DFT results

- Ir2 Mo5 Ni1 [No. 115], in the TiMo5Ir2 lattice: DFT (LDA) density of states within about 0.2 eV of the Fermi energy 1.067 states/eV per atom
- Mo6 Nb2 W1 [No. 12]: DFT-PBEsol density of states within about 0.2 eV of the Fermi energy 0.523 states/eV per atom
- C1 N2 Ti3 Zr3 [No. 157]: DFT-PBEsol density of states within about 0.2 eV of the Fermi energy 1.050 states/eV per atom, degree of spin polarisation around EF 4.68 %, maximum local spin moment 0.056 μB
- As2 Ge1 Pb1 [No. 115]: WC density of states within about 0.2 eV of the Fermi energy 0.501 states/eV per atom, mean Fermi velocity ⟨vF⟩ 5.235 10⁵ m/s
- Mo1 Pt2 Se6 [No. 12]: DFT (LDA) density of states within about 0.2 eV of the Fermi energy 0.499 states/eV per atom, degree of spin polarisation around EF 14.52 %, maximum local spin moment 1.165 μB
- WTe3 [Cmcm], +3.6% shear strain between [001] and [100]: DFT (LDA) density of states within about 0.2 eV of the Fermi energy 0.405 states/eV per atom, strain energy 6.080 meV/atom, stress in shear 2.209 GPa
- Ga2 La1 Mg1 Ni2 [No. 164], ε_biax = +0.8% in the (0001) plane: DFT (LDA) density of states within about 0.2 eV of the Fermi energy 0.612 states/eV per atom, strain energy 1.386 meV/atom, mean in-plane normal stress in the tension-positive convention 1.714 GPa
- ordered MnSi0.5Ge0.5 [No. 4]: DFT-PBEsol density of states within about 0.2 eV of the Fermi energy 0.684 states/eV per atom, degree of spin polarisation around EF -42.66 %, Voigt–Reuss–Hill shear modulus 134.5 GPa, Young's modulus E in the Hill approximation 331.7 GPa, maximum local spin moment 1.092 μB, Hill-averaged Poisson ratio 0.233
- Al4 Cu1 Ir5 [No. 123]: DFT (LDA) density of states within about 0.2 eV of the Fermi energy 0.276 states/eV per atom
- Ag1 In1 Se1 Te1 [No. 160]: LAK density of states within about 0.2 eV of the Fermi energy 0.232 states/eV per atom
- O5 Ti4 [No. 87], ε_biax = -2% in the (001) plane: GFN1-xTB (tight binding) density of states within about 0.2 eV of the Fermi energy 2.216 states/eV per atom, strain energy 3.066 meV/atom, mean in-plane normal stress in the tension-positive convention 0.310 GPa
- NiS2 (nickel disulfide) [No. 164]: vdW-DF3-opt1 density of states within about 0.2 eV of the Fermi energy 0.463 states/eV per atom, mean Fermi velocity ⟨vF⟩ 4.425 10⁵ m/s